Calculated properties

| Crystal | System | Functional | Remark | Result |
|---|---|---|---|---|
| the gas-phase abstraction SiCl(CH3)3 + CH3 → SiCl(CH2)(CH3)2 + CH4 | - | r2SCAN-D4//ωB97X-D3(BJ) | - | reaction enthalpy at 298 K -12.2 kJ/mol |
| H3O⁺-promoted hydrolysis of the Si–N bond of the Si3N4 model cluster SiF3-NHSiH3 in water | no further explicit waters, etchant at 1 mol/L, associative path | LC-ωPBE-D3(BJ)/SMD//B3LYP-D4 | this method missed its lab check; the change with temperature is unreliable; with so few waters the barrier may be far off; ωB97M-V's Si-N barriers are far below those from measured etch rates | log10 of the Eyring rate per bond in s⁻¹ (80 °C, 1 mol/L of etchant) -1.5; log10 of the Eyring rate per bond in s⁻¹ (160 °C, 1 mol/L of etchant) 1.3 |
| substitutional Ti on a Mo site at the tetragonal MoSi2(110)/β-Si3N4(0001) coincidence interface | most stable site, one solute atom per 0.53 nm², matched at 3:1 surface cells, rotated by 29.9°, Si3N4 strained by 3.1% and 2.8% | r2SCAN | an idealized interface, with no sites tried inside the Si3N4 | shortest Ti-Si distance from the solute 2.63 Å; shortest Ti-Mo distance from the solute 2.80 Å; Bader charge of the Ti solute 1.32 e; Voronoi volume of the Ti solute 14.5 Å³ |
| the reaction Ru(Me-amd)2(CO)2* → Ru(Me-amd)(CO)2* + Me-amd* on Ru(10-15) precovered with 5.9 O per nm² | 1.69 nm² cell, Me-amd: N,N'-dimethylacetamidinate | RPBE//rev-vdW-DF2 | the layer rearranges into a higher form than its reference, and a lower one may exist; the search may have missed a lower arrangement of the layer; the reactant is unbound in this method, so this means little | activation barrier from the adsorbed reactant 0.02 eV |